When HgNa2S2Se2Si (Fmm2, no. 42) is calculated with HSE06 (remark: without LO-TO splitting), the maximum zone-center phonon frequency (no LO-TO splitting) is 500 cm⁻¹.
When CuSn2 (Pnnm, no. 58) (with the lattice vectors of AuSn2) is calculated with MACE-MPA-0 (machine-learned potential) (remark: doubtful: it relaxed to a cell whose proportions differ from the given one's by over 8%), the lowest optical phonon frequency at Γ (imaginary shown as negative) is 29.82 cm⁻¹.
When CCdN2 (I-42d, no. 122) is calculated with HSE06 (remark: without LO-TO splitting), the maximum zone-center phonon frequency (no LO-TO splitting) is 2100 cm⁻¹.
We ran LDA on Mg5N2Sb2Sr (I4/mmm, no. 139) and found that its calculated bandgap energy is 0.19 eV.
When Cu2GaAlSe4 (I-42m) is calculated with PBEsol, the lowest optical phonon frequency at Γ (imaginary shown as negative) is 64.17 cm⁻¹.
When Al4As4GaSb (I-4m2, no. 119) is calculated with PET-MAD-S 1.6 (machine-learned potential), the shear modulus (VRH average) is 36.93 GPa, the E_VRH is 92.74 GPa, the elastic tensor component C11 is 117.7 GPa, the elastic tensor component C12 is 24.83 GPa, the elastic tensor component C13 is 46.79 GPa and the elastic tensor component C33 is 96.82 GPa.
When CsS2Y (P63/mmc, no. 194) is calculated with PBEsol, the ρ is 4.259 g/cm^3, the average nearest-neighbor distance is 2.914 Å, the unit-cell edge length a is 4.034 Å, the c-axis length is 15.82 Å and the mean bond length between the Y site and its 6 nearest neighbours is 2.748 Å.
When BaSrSn2N4 (I-4) (-1% uniaxial strain along [110]) is calculated with vdW-DF-cx, the calculated minimum direct band gap is 1.169 eV.